Task: estimate the r2SCAN+rVV10 result for triclinic C10H18O3 (P-1).
Answer: energy separation between the two highest valence bands 0.00 eV

Task: estimate the r²SCAN result for monoclinic Br6Li5Na (C2/m).
Answer: energy separation between the two highest valence bands 0.00 eV

Task: estimate the r2SCAN+rVV10 result for monoclinic C10H10N2O2S (Cc).
Answer: energy separation between the two highest valence bands 0.11 eV

Task: estimate the r2SCAN+rVV10 result for monoclinic Hg4Se6Si (Cc).
Answer: energy separation between the two highest valence bands 0.00 eV